DFT results

| Crystal | Functional | Remark | Valence offset (film less substrate) [eV] | Conduction offset (film less substrate) [eV] |
|---|---|---|---|---|
| P212121 BaSiO3(001) on R3m GeTe(11-20) | r2SCAN+rVV10 with HSE06 band edges | - | -3.39 | 2.37 |
| SiC2N4(100) (Pn-3m)/InGaP2(100) (P-4m2) [zincblende (110)] heterojunction, lattice match 2 | r2SCAN+rVV10 with HSE06 band edges | - | -1.40 | 2.38 |
| LiCl(100) (Fm-3m)/CsPbCl3(100) (Pm-3m) heterojunction | r2SCAN+rVV10 with HSE06 band edges | - | -2.60 | 3.74 |
| Fm-3m LaN(100) on Pnma MoO3(100) | r2SCAN+rVV10 with HSE06 band edges | - | 2.48 | -0.0819 |
| SiB3(010) (Imma)/RbHoO2(0001) (R-3m) heterojunction | r2SCAN+rVV10 with HSE06 band edges | 4f levels left out | -1.01 | -3.89 |
| F-43m BN(110) on Ia-3 Sc2O3(110) | r2SCAN+rVV10 with HSE06 band edges | - | 1.47 | 1.57 |
| GaN(10-10) (P6_3mc)/BaS(100) (Fm-3m) heterojunction | r2SCAN+rVV10 with HSE06 band edges | - | 0.0367 | 0.171 |
| Fm-3m BaTe(100) on P63/mmc InSe(0001) | r2SCAN+rVV10 with HSE06 band edges | - | 1.03 | 1.95 |
| Amm2 La4O4Se3(110) on Fm-3m CaTe(100) | r2SCAN+rVV10 with HSE06 band edges | - | -0.789 | -0.584 |
| P63mc CdSe(10-10) on Pnma SrCaSi(001) | r2SCAN+rVV10 with HSE06 band edges | - | -1.61 | -0.998 |
| ZnS(110) (F-43m)/ZnSnP2(100) (I-42d) heterojunction | r2SCAN+rVV10 with HSE06 band edges | - | -0.837 | 0.849 |
| P-3c1 Mg4Ta2O9(0001) on Fm-3m MgS(100) | r2SCAN+rVV10 with HSE06 band edges | - | -1.36 | 0.689 |
| Pnma Sb2Se3(100) on Pm-3m BaSnO3(110) | r2SCAN+rVV10 with HSE06 band edges | - | 2.14 | 0.898 |
| MoTe2(0001) (P6_3/mmc)/BaAu2O4(100) (I4_1/a) heterojunction | r2SCAN+rVV10 with HSE06 band edges | - | 1.66 | -0.138 |
| La2O3(0001) (P-3m1)/SrTe(100) (Fm-3m) heterojunction | r2SCAN+rVV10 with HSE06 band edges | - | -1.98 | 1.09 |
| HfO2(101) (P4_2/nmc)/6H SiC(0001)B heterojunction | r2SCAN+rVV10 with HSE06 band edges | - | -1.99 | 1.40 |
| Ca2PI(0001) (R-3m)/BN(0001) (P6_3/mmc) heterojunction | r2SCAN+rVV10 with HSE06 band edges | - | 1.26 | -1.93 |
| BaMg2As2(0001) (P-3m1)/CaF2(111) (Fm-3m) heterojunction | r2SCAN+rVV10 with HSE06 band edges | - | 6.31 | -1.61 |
| Mg2Ge(110) (Fm-3m)/CuGaS2(110) (I-42d) heterojunction, lattice match 2 | r2SCAN+rVV10 with HSE06 band edges | - | 0.818 | -0.945 |
| KF(100) (Fm-3m)/In2Si2O7(110) (C2/m) heterojunction | r2SCAN+rVV10 with HSE06 band edges | - | -1.81 | 1.81 |
| LaCrO3(110) (Pnma)/MoSe2(0001) (P6_3/mmc) heterojunction | r2SCAN+rVV10 with HSE06 band edges | - | -0.768 | 2.24 |
| BaTiO3(100) (P4mm)/InSe(0001) (P6_3/mmc) heterojunction | r2SCAN+rVV10 with HSE06 band edges | - | -1.55 | 0.617 |
| Zn2SiO4(21-31) (R-3)/SnSb2Te4(0001) (R-3m) heterojunction | r2SCAN+rVV10 with HSE06 band edges | - | -2.54 | 2.09 |
| F-43m TbNiSb(110) on P4/nmm NaMgAs(001), fit 2 | r2SCAN+rVV10 with HSE06 band edges | 4f levels left out | 0.760 | -0.548 |